At the DFT-r2SCAN level, interstitial O in NbSi2 in P6222 (under 1 bar each of H2O and H2, if no compound forms) (remark: not checked against measurements) shows a log10 of the oxygen solubility (atoms per host atom) at 100 °C of -28.0, a log10 of the oxygen solubility (atoms per host atom) at 400 °C of -16.5 and a log10 of the oxygen solubility (atoms per host atom) at 800 °C of -11.0.
According to DFT-r2SCAN, Ni on La's site in hexagonal La2O3 in P-3m1 (net spin 5 μB at charge +2 and 4 μB at charge +1) (remark: the same atoms are lower as another defect; the spin is unsure; the host also self-traps holes; such energies were too low in their lab check) has a Franck-Condon photoionization energy for hole release from charge +2 of 0.59 eV.
At the PBEsol ΔSCF on r2SCAN+rVV10 geometries level, a Pt atom (bonded to 4 C, and to 2 Ge of the surface) of intact adsorbed Pt(MeCp)Me3 on clean Ge(100)-p(2×2) surface with asymmetric dimers (θ = 0.78 nm⁻²) (remark: not checked against measurements; partly dissociated, with a bond stretched by over 18%; at best metastable, as a reacted form is lower; less sure for a transition metal in a compound) shows a core-level Pt 4f7/2 binding-energy shift (relative to Pt bonded to 8 C in gaseous Pt(MeCp)Me3) of -1.35 eV.
According to DFT-r2SCAN, bcc Mo Σ3 (111)[1-10] symmetric tilt grain boundary containing Hf solute (one solute per 0.69 nm² of boundary area) (remark: this method missed its lab check) has a solute binding energy at the most stable site relative to a substitutional site in bulk Mo, negative if bound of -0.39 eV.
At the r2SCAN+rVV10 level, a Cl atom (in ClMoO2; bonded to Mo, and to Zn of the surface) of reacted MoO2Cl2 (split into ClMoO2 (on O and Zn) and Cl (on Zn)) on bare wurtzite ZnO(10-10) (coverage 0.75 per nm²) (remark: other products may be lower) shows a Cl-Mo bond distance of 2.65 Å, an adsorbate–substrate bond distance d(Cl–Zn) of 2.21 Å and a z − z(top heavy atom of the adsorbate-free surface) of 2.1 Å.
At the DFT-HSE06 level, F on O's site next to Sc on Hf's site in monoclinic HfO2 in P21/c (charge +1, spin 1/2, on the O site with 3 Hf at a mean 2.08 Å, about C1 symmetry, nucleus: O with 3 Hf at 2.04 to 2.15 Å, 2.71 Å from the atom with the most spin) shows a smallest-magnitude principal value of the ¹⁷O hyperfine tensor of 0.70 MHz, a ¹⁷O HFC principal value A<sub>ii</sub> (second largest in magnitude) of 0.88 MHz, an oxygen-17 hyperfine interaction tensor eigenvalue farthest from zero of -26.5 MHz and a core contribution to the ¹⁷O Fermi contact term of 7.62 MHz.
According to DFT-HSE06, Mg on C's site next to S on C's site in C in Fd-3m (in its lowest form at each charge) has a relaxation volume ΔV<sub>rel</sub> of the 0 charge state of 16.0 Å³, a strain derivative of the formation energy in charge state 0 under tensile biaxial strain in the (001) plane of -827 meV/%, a rate of change of the formation energy with uniaxial-stress tensile strain along [110], q = 0, lowest value over orientations of -527 meV/% and a strain derivative of the defect formation energy for uniaxial stress along [110] (tensile strain positive), charge state 0, maximum over defect orientations of -292 meV/%.
At the rev-vdW-DF2 level, AlH3(N(CH3)3) adsorbed on Al/Rh-terminated RhAl(110) precovered with 11.9 F per nm² (supercell area of 1.01 nm²) (remark: the surface itself rearranges; the layer rearranges into a lower form than its reference; an adsorbed state may be short-lived; it may split as it lands; the layer has a lower arrangement that the search missed; may include a further rebuilding of the surface) shows a shortest adsorbate-to-substrate Al–Rh bond distance of 2.53 Å, a shortest Al(adsorbate)–Al(surface) bond length of 2.70 Å, a shortest adsorbate-to-substrate H–Al bond distance of 1.69 Å, a shortest adsorbate-to-substrate H–Rh bond distance of 1.66 Å, a length of the Al–N bond in the adsorbed state of 1.99 Å and a length of the C–N bond in the adsorbed state of 1.50 Å.
At the HSE06 ΔSCF on r2SCAN+rVV10 geometries level, an O atom (in C4H13N2O3Si; bonded to H and O; accepting an H bond from O, donating an H bond to O) of the adsorbed product of the step O-SiH(NMe2)2* + O3 → O-SiH(NMe2)(NMeCH2-OOOH)* (earlier: SiH(NMe2)3 binds at O-H and loses NMe2 as HNMe2) on α-cristobalite SiO2(101) with 4.9 single silanols per nm² (coverage 0.61 per nm²) (remark: not checked against measurements; the product may have lower forms; less sure, as electrons probably drifted into a level that the hole pulls down) shows a ΔBE(O 1s) vs. O bonded to O in O<sub>3</sub>(g) of -2.18 eV.
According to a mean-field microkinetic model on optB88-vdW//rev-vdW-DF2 (worse than guessing on published processes), three-step thermal ALD of NiAl with Ni(CO)<sub>4</sub>, Al(CH<sub>3</sub>)<sub>2</sub>Cl and H<sub>2</sub> pulses, in that order, on Al-terminated NiAl(100) (doses: 10 Pa for 2 s then 100 Pa for 10 s then 100 Pa for 10 s, with 5 s purges) (remark: this model missed its lab check; growth from the precursor alone may be false; the model has no sink for the precursor's carbon, so any that stays limits growth; saturation is unsure, as dense layers rebuild the surface; unlimited, CVD-like growth from an endless supply of gas, off the film's composition, with solid C favoured; the amount may depend on the film's assumed reach; the co-reactant alone keeps depositing its own metal) has a net Al deposition per ALD cycle at 400 °C of 13 atoms/nm² and a net Ni deposition per ALD cycle at 400 °C of 8.0 atoms/nm².
According to r2SCAN-D4/SMD//B3LYP-D4 with no outer waters, the reaction of [Hf(OH)<sub>6</sub>]²⁻ with C<sub>7</sub>H<sub>6</sub>O<sub>3</sub> in water to give [Hf(C<sub>7</sub>H<sub>4</sub>O<sub>3</sub>)(OH)<sub>4</sub>]²⁻ plus 2 H<sub>2</sub>O (ligand, in any protonation state: salicylate) (remark: not checked against measurements, and ωB97M-V/SMD's mean absolute error on binding constants is 9.3 log units) has a decimal logarithm of the equilibrium constant K at 25 °C of 15.0.
At the HSE06 on r2SCAN geometries level, an O atom (bonded to 1 In, 1 Ga and 2 Zn; 2.87 Å from the defect) at interstitial H (charge -1; as H on metal; nearest metals In at 1.9 Å, In at 2.1 Å, Zn at 2.7 Å, Zn at 2.9 Å and In at 3.1 Å) in amorphous indium gallium zinc oxide with an atomic ratio of In:Ga:Zn = 5:1:6 (remark: such values missed their lab check; a learned potential made the glass; usually not the lowest form at this charge) shows a ¹⁷O quadrupole coupling constant (C_Q) of -2.16 MHz.
At the PBEsol on HSE06 geometries level, an Au-on-In substitution (Au<sub>In</sub>) in indium phosphide (InP) (net charge +1, spin state S = 3/2, defect symmetry ~Td) (remark: the ground state is unsure; a mean over unlike nuclei or directions; not a gapped ground state in this method) shows a net spin magnetization summed over all Au sites of 0.39 electrons, a net spin magnetization summed over all In sites of 0.32 electrons and a net spin magnetization summed over all P sites of 2.30 electrons.
At the r2SCAN ΔSCF level, a Ti atom (bonded to 4 N at 2.05 to 2.13 Å and 2 O at 2.14 to 2.21 Å; bonded to the added N; in the electrode's outer plane that the polarization points towards) at interstitial N (1.5 Å outside the electrode's outer plane that the polarization points towards) in a stack of o-phase Hf<sub>0.5</sub>Zr<sub>0.5</sub>O<sub>2</sub> MIM stack (TiN(111) electrodes, O excess of 5.6 atoms nm⁻²) (remark: atoms' shifts narrowly missed their lab check; one small model of the interface; the oxide has a head-to-head domain wall; includes a wider rearrangement of the stack) shows a Ti 2p binding energy shift with respect to the same atom without the defect of 0.00 eV.
According to LAK on r2SCAN geometries, a Ga atom (bonded to 4 O; 2.58 Å from the defect) at interstitial H (charge +1; as a hydroxyl; nearest metals In at 2.6 Å, Ga at 2.6 Å, In at 2.7 Å, In at 3.1 Å and In at 3.2 Å) in amorphous indium gallium zinc oxide with an atomic ratio of In:Ga:Zn = 2:1:3 (remark: such values missed their lab check; a learned potential made the glass; includes a lasting rearrangement of the glass) has a C_Q(⁷¹Ga) of 8.2 MHz.
At the HISS level, the Ga–vacancy complex (Ga<sub>Hf</sub>–V<sub>O</sub>) in hafnium zirconium oxide (HfZrO<sub>4</sub>) in Pc (O site, CN = 2 Hf + 1 Zr, ⟨d⟩ = 2.11 Å, M = 1 μB (q = +2) and 0 μB (q = +1)) (remark: such values missed their lab check) shows an emission linewidth at 0 K for electron capture by the +2 charge state of 0.57 eV.